{"formula": "GeSn5N8", "sg": "Pm, monoclinic", "case": "+1.5% shear strain between [001] and [010]", "xc": "PBE", "average distance from each atom to its closest neighbor [Å]": 1.996, "minimum first-shell distance around Ge [Å]": 1.861, "maximum first-shell bond length around germanium [Å]": 1.970}
{"formula": "RuCoNi2Si8", "sg": "Cm", "case": "+5.4% shear strain between [100] and [010]", "xc": "PBE", "average distance from each atom to its closest neighbor [Å]": 2.333, "minimum first-shell distance around Si [Å]": 2.307, "maximum first-shell bond length around silicon [Å]": 2.968}
{"formula": "Ga4Sb3P", "sg": "P-43m, cubic", "case": "on the lattice of Ga4As3P", "xc": "PBEsol", "average distance from each atom to its closest neighbor [Å]": 2.353, "average of the 4 shortest interatomic distances from the Sb site [Å]": 2.482}
{"formula": "CsNiCl3-type CsCdBr3", "case": "+3.6% shear strain between [11-20] and [1-100]", "xc": "PBEsol", "average distance from each atom to its closest neighbor [Å]": 2.963, "minimum first-shell distance around Br [Å]": 2.760, "maximum first-shell bond length around bromine [Å]": 2.779}
{"formula": "In3GaP4", "sg": "R3m, rhombohedral", "case": "on the lattice of In3GaAs4", "xc": "r2SCAN", "average distance from each atom to its closest neighbor [Å]": 2.565, "average of the 4 shortest interatomic distances from the P site [Å]": 2.601}
{"formula": "NiCu4", "sg": "R-3m, rhombohedral", "case": "+2.4% shear strain between [1-100] and [0001]", "xc": "PBEsol", "average distance from each atom to its closest neighbor [Å]": 2.477, "minimum first-shell distance around Ni [Å]": 2.466, "maximum first-shell bond length around nickel [Å]": 2.501}
{"formula": "CaMnN2", "sg": "P63/mmc, hexagonal", "case": "+1.5% biaxial strain in the (11-20) plane, other dimensions held", "xc": "PBE", "average distance from each atom to its closest neighbor [Å]": 2.161, "minimum first-shell distance around Mn [Å]": 2.072, "maximum first-shell bond length around manganese [Å]": 2.092}
{"formula": "GeSiO4", "sg": "P21/c, monoclinic", "case": "on the lattice of SnSiO4", "xc": "r2SCAN", "average distance from each atom to its closest neighbor [Å]": 1.858, "average of the 6 shortest interatomic distances from the Ge site [Å]": 2.037}
{"formula": "W3MoO12", "sg": "P4mm, tetragonal", "case": "at 4 GPa", "xc": "PBEsol", "remark": "doubtful", "average distance from each atom to its closest neighbor [Å]": 1.809, "minimum first-shell distance around Mo [Å]": 1.703}
{"formula": "CdZnTeSe", "sg": "R3m, rhombohedral", "case": "+3.6% shear strain between [1-100] and [0001]", "xc": "PBEsol", "average distance from each atom to its closest neighbor [Å]": 2.536, "minimum first-shell distance around Te [Å]": 2.626, "maximum first-shell bond length around tellurium [Å]": 2.804}
{"formula": "MoSSe", "case": "2D form, +1.6% uniaxial strain in its plane, at right angles to a shortest lattice vector, other dimensions held", "xc": "LDA", "average distance from each atom to its closest neighbor [Å]": 2.426, "thickness between the outermost atoms [Å]": 3.198, "minimum first-shell distance around Se [Å]": 2.502, "maximum first-shell bond length around selenium [Å]": 2.512}
{"formula": "TiTa2Nb3N6", "sg": "Cm, monoclinic", "case": "+2.25% shear strain between [001] and [010]", "xc": "PBEsol", "average distance from each atom to its closest neighbor [Å]": 2.137, "minimum first-shell distance around Ta [Å]": 2.079, "maximum first-shell bond length around tantalum [Å]": 2.253}